Calculated properties

When the dissociation of adsorbed Ru(CO)4 into adsorbed Ru(CO)3 and CO on the Al-terminated RuAl(100) surface is calculated with RPBE//rev-vdW-DF2 (remark: this method puts whole depositions too far uphill), the ΔE_r (each adsorbed species calculated separately) is -0.82 eV. When the reaction Ir(CH2CHCH2)* + H* → Ir* + CH3CHCH2* on Si-terminated IrSi(011) (axes b < a < c) is calculated with RPBE//rev-vdW-DF2 (remark: this method puts whole depositions too far uphill), the ΔE_r (each adsorbed species calculated separately) is 1.01 eV. When the reaction Ru(C2H5)Cl(CO)3* + H* → RuCl(CO)3* + C2H6* on Ru(0001) is calculated with optB88-vdW//rev-vdW-DF2 (remark: this method puts whole depositions too far uphill; a ligand is bound by another atom than usual), the ΔE_r (each adsorbed species calculated separately) is -0.45 eV. We ran rev-vdW-DF2 on the reaction CHNH2* → CHNH* + H* on Hf/N-terminated HfN(100) (remark: not checked against measurements; the program warned about an electronic state) and found that its ΔE_r (each adsorbed species calculated separately) is -0.98 eV. When the reaction MoCp2H2 → C10H11Mo* + H* (by C-H scission; MoCp2H2 = bis(cyclopentadienyl)dihydridomolybdenum) at a full inhibitor layer of bis(dimethylamino)dimethylsilane (bound by SiMe2(NMe2)2 → SiC4H12N* + C2H6N*; 1.3 per nm²) on clean W(110) (1.48 nm² cell) is calculated with rev-vdW-DF2//r²SCAN+rVV10 (remark: not checked against measurements; other bonds change too; the inhibitors move aside, over an unknown barrier), the E(adsorbed products) − E(separated reactants) is -0.34 eV. We ran optB88-vdW//r²SCAN+rVV10 on the reaction C4H4N* + H2 → pyrrole + H* at a full inhibitor layer of pyrrole (bound by pyrrole + OH* → C4H4N* + H2O; 2.7 per nm²) on amorphous Al2O3 with 7.2 OH/nm² (1.11 nm² cell) (remark: r2SCAN+rVV10 missed its lab check on layers' densities and losses; one patch of a glass that a learned potential made; the slab has a lower form) and found that its E(adsorbed products) − E(separated reactants) is 0.87 eV, its reaction energy between isolated reactants and isolated products is 1.68 eV and its by-product desorption energy is 0.81 eV. When the reaction AlH2(Cp)* → AlH(Cp)* + H* on Al/Ir-terminated IrAl(110) is calculated with RPBE//rev-vdW-DF2 (remark: this method puts whole depositions too far uphill; a bond is so stretched that an adsorbate may be little more than its pieces), the ΔE_r (each adsorbed species calculated separately) is -0.01 eV. When the reaction Co(iPr-amd)2* + H* → Co(iPr-amd)* + HiPr-amd* on Al/Co-terminated CoAl(110) (HiPr-amd: N,N'-diisopropylacetamidine, iPr-amd: N,N'-diisopropylacetamidinate) is calculated with RPBE//rev-vdW-DF2 (remark: this method puts whole depositions too far uphill; the program warned about an electronic state), the ΔE_r (each adsorbed species calculated separately) is -0.52 eV. When surface-mediated loss of the CH3CH(CH2)CH3 ligand, Cu(CH3CH(CH2)CH3)* → Cu* + CH3CH(CH2)CH3*, on Al-terminated θ-CuAl2(001) is calculated with RPBE//rev-vdW-DF2 (remark: this method puts whole depositions too far uphill; the surface itself rearranges), the ΔE_r (each adsorbed species calculated separately) is 0.01 eV. When the etch step *PtF3 + *F → PtF4(g) (the Pt is an adatom, and takes F from the terrace) on Pt(111) with 3.7 F/nm² on the terrace (1.07 nm² cell) is calculated with r²SCAN+rVV10 (remark: not checked against measurements), the ΔE_rxn (to adsorbed products) is 0.00 eV and the E(adsorbed product, lowest form found) − E(reactant state) is -0.23 eV. When the reaction O-H* + Ru(chd)(CO)3 → O-Ru(CO)3(chd·H)* (Ru(chd)(CO)3 = tricarbonyl(1,3-cyclohexadiene)ruthenium) on amorphous TiO2 with 4.1 OH/nm² (1.46 nm² cell) is calculated with ωB97M-V//r²SCAN+rVV10 (remark: not checked against measurements; one patch of a glass that a learned potential made), the E(adsorbed products) − E(separated reactants) is -1.03 eV. We ran r²SCAN+rVV10//rev-vdW-DF2 on the elementary step SiCl2I2* → SiCl2I* + I* on Si-terminated MoSi2(10-11) (hexagonal phase) (remark: not checked against measurements; the surface itself rearranges) and found that its ΔE_r (each adsorbed species calculated separately) is -1.56 eV. When the H-elimination step cyclo[CCCH2CH2CCHCH2CH]* → cyclo[CCCH2CH2CCCH2CH]* + H* on an Rh(211) slab is calculated with optB88-vdW//rev-vdW-DF2 (remark: not checked against measurements), the ΔE_r (each adsorbed species calculated separately) is -0.57 eV. We ran optB88-vdW//r²SCAN+rVV10 on the reaction O-H* + HfCp(NMe2)3 → O-Hf(C5H5)(NMe2)2* + HNMe2 (HfCp(NMe2)3 = (cyclopentadienyl)tris(dimethylamido)hafnium) at a full inhibitor layer of trimethoxy(propyl)silane (bound by Si(nPr)(OMe)3 + H* → SiC5H13O2* + CH4O; 2.8 per nm²), less one molecule per cell, on amorphous SiO2 with 4.1 OH/nm² (1.45 nm² cell) (remark: not checked against measurements; one patch of a glass that a learned potential made; the slab has a lower form) and found that its reaction energy between isolated reactants and isolated products is -0.84 eV. We ran HSE06-D3(BJ)//r²SCAN+rVV10 on the reaction H* + H* → H2(g) (recombinative desorption) at neighbouring atoms of two dimers in one row (Ge-H and Ge-H) on H-covered Ge0.875Sn0.125(001)-2×1, strained to the lattice of Ge (−1.9%) (2.56 nm² cell) (remark: not checked against measurements; one random arrangement of the alloy) and found that its energy change of reaction, final state = separated products is 1.51 eV, its reaction energy with products still adsorbed is 1.40 eV and its product desorption energy is 0.11 eV. When the reaction CoCp2 → Co(C5H5)* + C5H5* (CoCp2 = bis(cyclopentadienyl)cobalt) at a full inhibitor layer of aniline (bound by aniline → C6H6N* + ½ H2; 2.0 per nm²), less one molecule per cell, on bare Co(0001) (1.47 nm² cell) is calculated with optB88-vdW//r²SCAN+rVV10 (remark: not checked against measurements), the E(adsorbed products) − E(separated reactants) is -2.05 eV. When cleavage of iodine from surface-bound SiI2CH2CHCH2, with SiICH2CHCH2 and I both staying adsorbed, on CoSi2(111) terminated by silicon is calculated with r²SCAN+rVV10//rev-vdW-DF2 (remark: not checked against measurements), the ΔE_r (each adsorbed species calculated separately) is -0.32 eV. We ran RPBE//rev-vdW-DF2 on the elementary step SiHCl3* → SiHCl2* + Cl* on NiSi(111) (Ni/Si termination, Si precoverage 2.6 nm⁻²) (1.16 nm² cell) (remark: not checked against measurements) and found that its ΔE_r (each adsorbed species calculated separately) is -0.73 eV. When the reaction O-[C3H9Si]* + Hf(NMe2)4 → O-Hf(NMe2)3* + [C3H9Si]NMe2 (Hf(NMe2)4 = tetrakis(dimethylamido)hafnium) at a full inhibitor layer of (dimethylamino)trimethylsilane (bound by SiMe3(NMe2) + H* → SiC3H9* + C2H7N; 2.7 per nm²) on a-MoO3 with 4.1 OH/nm² (Mo native oxide model) (1.46 nm² cell) is calculated with r²SCAN+rVV10 (remark: not checked against measurements; its electronic state is in doubt; one patch of a glass that a learned potential made), the reaction energy between isolated reactants and isolated products is -1.09 eV. When the reaction CHCC* → CH* + C2* on Si-terminated TaSi2(10-12) is calculated with RPBE//rev-vdW-DF2 (remark: not checked against measurements; the surface itself rearranges), the ΔE_r (each adsorbed species calculated separately) is 0.34 eV. When the cleavage of one H atom from adsorbed TiHN to form TiN* and H* on the N/Ti termination of TiN(100) is calculated with r²SCAN+rVV10//rev-vdW-DF2 (remark: this method puts whole depositions too far uphill), the ΔE_r (each adsorbed species calculated separately) is 1.02 eV. When the dissociation of adsorbed AlClI into adsorbed AlCl and I on the Al/Ni-terminated NiAl(110) surface is calculated with optB88-vdW//rev-vdW-DF2 (remark: this method puts whole depositions too far uphill), the ΔE_r (each adsorbed species calculated separately) is -0.06 eV. When the reaction P (adatom) + Si (top layer) → P (top layer) + Si (adatom) (an adatom's exchange into the top layer) on clean Si(001)-2×1, strained by +1.5% in its plane (2.44 nm² cell) is calculated with r²SCAN+rVV10 (remark: not checked against measurements; a bare dimer is flat rather than buckled in some state; on this stretched face a flat dimer may be lower), the reaction energy ΔE is 0.72 eV and the reaction energy to the product at the most stable site found is 0.20 eV. We ran rev-vdW-DF2 on r²SCAN+rVV10 geometries on the reaction Si-O + NH3 → Si-NH2 + H-O of one molecule with one Si-O bond in a-SiO_x with x = 1.75 (simulation cell: Si40O70) (at one 1.63 Å bond picked as typical, with the attacked Si bonded to 3 O and 1 Si, and the leaving O to 2 Si at an angle of 147° to the bond) (remark: the same calculation in r2SCAN+rVV10 missed its lab check on reaction energies; the glass is a bond-switching model; other bonds change too; the attacked bond doesn't fully break) and found that its overall reaction energy from the free gas molecule and guest-free glass to the product (negative if downhill) is 1.02 eV.